Calculated properties

1. Ti(NH3)I adsorbed on N/Ti-terminated TiN(100): r²SCAN+rVV10//rev-vdW-DF2 (remark: the same calculation in rev-vdW-DF2 missed its lab check) formation energy relative to Ti(s), HI(g), NH3(g) and H2(g) -2.21 eV
2. shorted ferroelectric capacitor with P4mm BaTiO3(001) meeting the terminal Ni plane of NiAl(001) at both interfaces, 17 cation planes thick, ending in BaO, CsCl-type NiAl strained to fit the film, abrupt single-domain model, at the interface that the polarization points away from: r²SCAN+rVV10 (remark: not checked against measurements) O(film)–Ni(electrode) contacts per unit interface area 6.4 per nm², d_min(O_film–Ni_electrode) 1.94 Å, avg. contact length, film O to electrode Ni 1.94 Å, Ba(film)–Ni(electrode) contacts per unit interface area 31.8 per nm², d_min(Ba_film–Ni_electrode) 2.61 Å, avg. contact length, film Ba to electrode Ni 3.39 Å